Ba2MoO4 [I4/mmm] | BLYP | density of states within about 0.4 eV of the Fermi level 0.404 states/eV per atom
Pt5Ni3Si8 [Pm], neutral Si vacancy (site 7 of 8), 32-atom cell | optB88-vdW | density of states within about 0.4 eV of the Fermi level 0.274 states/eV per atom
MoNi3 [P63/mmc], Re substituting for Mo, 1 in 6 | AM05 | density of states within about 0.4 eV of the Fermi level 1.130 states/eV per atom
PtPd5 [C2/m], neutral N interstitial, 36-atom cell | r2SCAN | density of states within about 0.4 eV of the Fermi level 1.429 states/eV per atom